First-principles data

Crystal	Case	Functional	Remark	Result
α-quartz SiO2(10-10) with 7.6 vicinal silanols per nm²	Ga atom (bonded to 3 C, and to O of the surface) of intact adsorbed GaMe3, coverage 0.76 per nm²	PBEsol ΔSCF on r²SCAN+rVV10 geometries	not checked against measurements	core-level Ga 2p3/2 binding-energy shift (relative to Ga bonded to 3 C in gaseous GaMe3) -1.17 eV
bare GaAs(110) surface	surface Ga atom (bonded to 3 As, and to O of the adsorbate; 0.5 Å below the adsorbate-free surface's top heavy atom; one of 2 alike) beside intact adsorbed Si(OEt)4, adsorbed at an areal density of 0.74/nm²	HSE06 ΔSCF on r²SCAN+rVV10 geometries	its lab check passed, but had no case like this	core-level Ga 2p3/2 binding-energy shift (relative to the substrate's own line) 0.29 eV
clean (010) surface of β-Ga2O3	surface Ga atom (bonded to 3 O, and to N of the adsorbate; 0.2 Å below the adsorbate-free surface's top heavy atom; one of 2 alike) beside the adsorbed product of the step Hf(NMe2)4 → Hf(NMe2)3* + NMe2*, adsorbed at an areal density of 0.73/nm²	HSE06 ΔSCF on r²SCAN+rVV10 geometries	its lab check passed, but had no case like this; the surface is metastable, as it has a lower form; the product may have lower forms	core-level Ga 2p3/2 binding-energy shift (relative to the substrate's own line) 0.10 eV
bare AlN(10-10) surface	Ga atom (in C4H10Ga; bonded to 2 C, and to 2 N and Al of the surface) of reacted GaEt3 (split into C4H10Ga (on Al and N) and C2H5 (on Al)), adsorbed at an areal density of 1.08/nm²	PBEsol ΔSCF on r²SCAN+rVV10 geometries	not checked against measurements; other products may be lower	core-level Ga 2p3/2 binding-energy shift (relative to Ga bonded to 3 C in gaseous GaEt3) -0.68 eV